the gas-phase reaction InH2(iPr) → InH + C3H8 by PBE0-D3(BJ)//ωB97M-V (remark: not checked against measurements; a structure keeps a stray imaginary mode; a lower saddle may have been missed) -> one-step enthalpic barrier at 298 K 212.4 kJ/mol
gas-phase protolysis CoCp(CO)2 + HCOOH → Co(HCOO)(CO)2 + CpH by PW6B95-D3(BJ)//ωB97X-D3(BJ) (remark: the same calculation in ωB97M-V missed its lab check on activation energies) -> Δ‡H at 298 K (singlet PES, referenced to separated reactants) 147.6 kJ/mol
gas-phase reaction Sn(tBu)(NMe2)3 + HF → Sn(tBu)F(NMe2)2 + HNMe2 by PBE0-D3(BJ) (remark: not checked against measurements; the reactants first form a complex; the barrier from the reactants' complex may be much higher) -> single-step enthalpy of the transition state relative to separated reactants at 298 K -64.9 kJ/mol, entropic term ΔS‡ of the one-step barrier at 298 K and 1 bar, measured from separated reactants -156 J/(mol K)
the gas-phase reaction HF + Si(OH)(OSiH3)3 → H2O + SiF(OSiH3)3, second reactant: a molecular model of a lone silanol; surface modeled: silica by PW6B95-D3(BJ)//ωB97X-D3(BJ) (remark: not checked against measurements) -> Δ‡H at 298 K (singlet PES, referenced to separated reactants) 59.8 kJ/mol
gas-phase reaction Al(CH3CH(CH2)CH3)3 → Al(CH3CH(CH2)CH3)2(CH3) + CH3CHCH2 by r2SCAN-D4//PBE0-D3(BJ) (remark: the same calculation in ωB97M-V missed its lab check on main-group barriers) -> enthalpy barrier at 298 K for one step 129.9 kJ/mol
the gas-phase reaction Al(iPr)3 + H2O → Al(iPr)2(OH) + C3H8 by r2SCAN-D4//PBE0-D3(BJ) (remark: not checked against measurements; the reactants first form a complex; the barrier from the reactants' complex may be much higher) -> single-step enthalpy of the transition state relative to separated reactants at 298 K -40.3 kJ/mol
the gas-phase reaction IrBr3 + NH3 → IrBr2(NH2) + HBr by CCSD(T)//PBE0-D3(BJ) (remark: not checked against measurements; a ground state's spin is unsure; the program warned about an electronic state; the products need a change of spin; the barrier from the reactants' complex may be much higher) -> single-step enthalpy of the transition state relative to separated reactants at 298 K -3.7 kJ/mol
gas-phase reaction CH3CHNH → CH3CN + H2 by PBE0-D3(BJ) (remark: the same calculation in ωB97M-V missed its lab check on main-group barriers) -> enthalpy barrier at 298 K for one step 377.5 kJ/mol, one-step entropy of activation (298 K, 1 bar) 4 J/(mol K)
gas-phase reaction ZrCl3(OtBu) → ZrCl3(OH) + Me2C=CH2 by CCSD(T)//PBE0-D3(BJ) (remark: not checked against measurements) -> one-step enthalpic barrier at 298 K 204.3 kJ/mol
SiCl(CH₃)₃ + HCOOH → SiCl(CH₃)₂(OCHO) + CH₄ (gas-phase protonolysis) by PBE0-D3(BJ)//ωB97X-D3(BJ) (remark: the same calculation in ωB97M-V missed its lab check on activation energies) -> Δ‡H at 298 K (singlet PES, referenced to separated reactants) 140.7 kJ/mol
gas-phase reaction WCl5 + Si(OH)(NH2)3 → W(OSi(NH2)3)Cl4 + HCl, second reactant: a molecular model of a silanol on nitride; surface modeled: silicon nitride by ωB97M-V//ωB97X-D3(BJ) (remark: not checked against measurements; strong spin-orbit coupling is left out) -> doublet TS enthalpy relative to isolated reactants (T = 298 K) -29.0 kJ/mol
gas-phase reaction NH3 + SiH(OSiH3)3 → H2 + Si(NH2)(OSiH3)3, second reactant: a molecular model of a hydride; surface modeled: silica by PW6B95-D3(BJ)//ωB97X-D3(BJ) (remark: not checked against measurements) -> Δ‡H at 298 K (singlet PES, referenced to separated reactants) 136.6 kJ/mol